{"compound": "Al₃SmPb₂O₈", "space_group": "Pn3̄m, no. 224", "system": "Zr replacing Sm (Zr_Sm)", "method": "r2SCAN with HSE06 band edges", "remark": "further charges may be stable; The perfect crystal gains by a distortion that a defect or a carrier set off in another calculation, so it is probably unstable at 0 K, and these numbers are for the undistorted form", "number of unpaired spins in the +1 charge state (4f electrons not counted)": 0.00, "number of unpaired spins in the 0 charge state (4f electrons not counted)": 1}
{"compound": "B1 BaSe", "system": "O replacing Se (O_Se), at the allowed chemical potentials that minimize its formation energy", "method": "r2SCAN+rVV10 with HSE06 band edges", "ΔH_f (E_F = E_VBM + E_g/2) [eV]": 1.17}
{"compound": "brownmillerite-type AlMnCa₂O₅", "system": "(101) surface plane, terminated by Mn over CaO₂", "method": "DFT-r2SCAN", "E_vac − E_F [eV]": 3.32}
{"compound": "α-SnSe", "system": "Se vacancy (V_Se)", "method": "r2SCAN+rVV10 with HSE06 band edges", "remark": "further charges may be stable", "zero-phonon line energy E_ZPL for capture of an electron by the defect with charge +1 [eV]": 0.68, "reorganization energy for electron capture by the q = +1 defect [eV]": 0.44, "mean phonon energy E_ph for capture of an electron by the +1 charge state [meV]": 6, "Huang–Rhys factor (lower bound) for electron capture in the +1 charge state": 77.4, "classical nonradiative multiphonon (NMP) barrier for electron capture in charge state +1 [eV]": 0.03}
{"compound": "V₁₃BaO₁₈", "space_group": "P1, no. 1", "method": "r2SCAN+U", "formation energy from the elements [eV atom⁻¹]": -2.48}
{"compound": "HfSiO₄", "space_group": "I4₁/amd, no. 141", "system": "F-B pair (F_O–B_Si)", "method": "DFT-HSE06", "pairing energy (E_F at the VBM, energy cost of separating the pair) [eV]": 0.27, "pairing energy (E_F at midgap, energy cost of separating the pair) [eV]": 1.70, "pairing energy (neutral pair from neutral constituents, energy cost of separating the pair) [eV]": 6.76}
{"compound": "Ti₄Bi₂O₁₁", "space_group": "C2/m, no. 12", "system": "neutral Ti vacancy (V_Ti), Wyckoff position 4i (0.12, 0, 0.53), Ti-rich limit", "method": "DFT-r2SCAN", "defect formation energy (no ionic relaxation) [eV]": 17.15, "net moment change [μ_B]": 2}
{"compound": "WRh₂O₆", "space_group": "P4₂/mnm, no. 136", "system": "(110) surface plane, terminated by O (out of 3 O) over 2 O (out of 3 O) and Rh₄W₂O₆", "method": "DFT-r2SCAN", "outward shift δz of outer O atoms with respect to mid-slab [Å]": 0.03}
{"compound": "NbLiCl₆", "space_group": "R3̄, no. 148", "system": "interstitial Li (Liᵢ)", "method": "DFT-HSE06", "remark": "further charges may be stable; The perfect crystal gains by a distortion that a defect or a carrier set off in another calculation, so it is probably unstable at 0 K, and these numbers are for the undistorted form", "donor level (1+/0) above E_v [eV]": 2.61, "donor level (1+/0) below E_c [eV]": 0.52}
{"compound": "monoclinic ZrO2", "space_group": "P21/c", "system": "La on Zr's site next to Y on Zr's site", "method": "DFT-HSE06", "remark": "the host may rearrange around La_Zr–Y_Zr(+1)", "magnetic moment (q = +1) [μ_B]": 1}
{"compound": "PrBO3", "space_group": "Pnma", "system": "Si on B's site", "method": "DFT-HSE06", "remark": "further charges may be stable; 4f levels left out", "transition level (1+/1-) above E_v [eV]": 3.76, "transition level (1+/1-) below E_c [eV]": 2.59}
{"compound": "Ca3Al3SbSi2O14", "space_group": "P321", "system": "neutral O vacancy, site 6g at 0.09 0.23 0.76, O-rich", "method": "DFT-r2SCAN", "E_f [eV]": 4.98}
{"compound": "Dy₄Ba₃O₉", "space_group": "R32, no. 155", "system": "O vacancy (V_O), 9d site (0.56, 0, 0), growth conditions most favorable to the defect", "method": "r2SCAN with HSE06 band edges", "remark": "further charges may be stable; The perfect crystal gains by a distortion that a defect or a carrier set off in another calculation, so it is probably unstable at 0 K, and these numbers are for the undistorted form", "energy of formation for net charge +2 with the electron chemical potential at the VBM [eV]": -5.80, "energy of formation for net charge +1 with the electron chemical potential at the VBM [eV]": -2.77, "energy of formation for net charge 0 with the electron chemical potential at the VBM [eV]": 1.16}
{"compound": "Sb1.875Y0.125S3", "space_group": "Pnma", "system": "random alloy", "method": "DFT-HSE06", "computed band gap E_g [eV]": 1.91}
{"compound": "Na2BeB2O5", "space_group": "C2/c", "system": "Ce on Na's site", "method": "DD-RSH-CAM", "triple donor level (3+/2+) above E_v [eV]": 1.61, "triple donor level (3+/2+) below E_c [eV]": 8.03, "double donor level (2+/1+) above E_v [eV]": 6.79, "double donor level (2+/1+) below E_c [eV]": 2.85, "donor level (1+/0) above E_v [eV]": 7.25, "donor level (1+/0) below E_c [eV]": 2.39}
{"compound": "PrLiGe₂", "space_group": "Pnma, no. 62", "system": "(100) surface plane, terminated by Li over Pr", "method": "DFT-r2SCAN", "E_vac − E_F [eV]": 3.03}
{"compound": "Al₂GaCu₃Se₆", "space_group": "C2, no. 5", "system": "Cu-on-Ga antisite defect (Cu_Ga)", "method": "r2SCAN with HSE06 band edges", "number of unpaired electrons (q = 0)": 2, "number of unpaired electrons (q = -1)": 1, "number of unpaired electrons (q = -2)": 0.00}
{"compound": "monoclinic CoBa₂Si₂O₇", "system": "(010) surface plane, terminated by 2 Ba over 2 O", "method": "r2SCAN+U", "magnetic moment within the atomic spheres of the uppermost Co atoms [μ_B]": 2.52}
{"compound": "Cd₃MgTe₄", "space_group": "I4̄2m, no. 121", "system": "(001) surface plane, terminated by half a layer of Cd over 2 Te, from the bulk band edges", "method": "DFT-HSE06", "ionization energy [eV]": 5.75}
{"compound": "BeKPO₄", "space_group": "Pna2₁, no. 33", "system": "N replacing O (N_O), 4a site at (0.25, 0.04, 0.23)", "method": "DFT-HSE06", "double donor level (2+/1+) above E_v [eV]": 0.44, "double donor level (2+/1+) below E_c [eV]": 6.77, "donor level (1+/0) above E_v [eV]": 1.21, "donor level (1+/0) below E_c [eV]": 6.00, "acceptor level (0/1-) above E_v [eV]": 3.12, "acceptor level (0/1-) below E_c [eV]": 4.08}
{"compound": "WSc₂O₆", "space_group": "P4₂/mnm, no. 136", "system": "W-on-Sc antisite defect (W_Sc)", "method": "DFT-HSE06", "acceptor level (0/1-) above E_v [eV]": 3.39, "acceptor level (0/1-) below E_c [eV]": 0.54}
{"compound": "Ba2Ni2Ir", "space_group": "R-3m", "method": "r2SCAN+rVV10", "formation energy from the elements [eV atom⁻¹]": -0.14}
{"compound": "AlRhCl6", "space_group": "C2", "method": "r2SCAN+rVV10", "mean atomic volume [Å3/atom]": 21.9}
{"compound": "HfO2", "system": "Al migration by the interstitial mechanism, monoclinic, charge +3", "method": "RPA+ on HSE06's orbitals", "remark": "this method missed its lab check", "hopping barrier within the (1 0 0) plane [eV]": 2.58}
{"compound": "AlInMnSe₄", "space_group": "I4̄, no. 82", "system": "(001) surface plane, terminated by half a layer of Al over 2 Se", "method": "r2SCAN+rVV10", "magnetic moment within the atomic spheres of the uppermost Mn atoms [μ_B]": 4.15}
{"compound": "GaCrB₂O₆", "space_group": "R3̄, no. 148", "system": "(101̄4) surface plane, terminated by 2 O over GaCrB₂O₂, from the bulk band edges", "method": "r2SCAN+U", "ionization energy [eV]": 7.45}
{"compound": "D023 Pd₃Mn", "system": "dilute limit of Si doping", "method": "DFT-r2SCAN", "remark": "it replaces Pd; with a chemical potential of -0.09 eV for the replaced atom", "dissolution energy from the elemental solute [eV]": -1.58}
{"compound": "InSbS", "space_group": "C2/m", "system": "(100) surface, ending in S over Sb, from the bulk band edges", "method": "r2SCAN+rVV10", "ionization energy [eV]": 5.13}
{"compound": "PdPtS4", "space_group": "C2/m", "method": "r2SCAN+rVV10", "exfoliation energy (E_exf) [meV/Å^2]": 19.8, "E_exfol/atom [meV/atom]": 71, "interlayer binding energy for an energetically more favourable stacking [meV/Å^2]": 22.3}
{"compound": "CuGdGe", "space_group": "P6₃/mmc, no. 194", "system": "(101̄2) surface plane, terminated by CuGe over 2 Gd", "method": "DFT-r2SCAN", "magnetic moment within the atomic spheres of the uppermost Gd atoms [μ_B]": 7.12}
{"compound": "Zn₄SeS₃", "space_group": "R3m, no. 160", "method": "DFT-r2SCAN", "formation energy from the elements [eV atom⁻¹]": -0.94}
{"compound": "ZnMgO₂", "space_group": "R3̄m, no. 166", "system": "F replacing O (F_O), at the allowed chemical potentials that minimize its formation energy", "method": "r2SCAN with HSE06 band edges", "ΔH_f (E_F = E_VBM + E_g/2) [eV]": -0.13}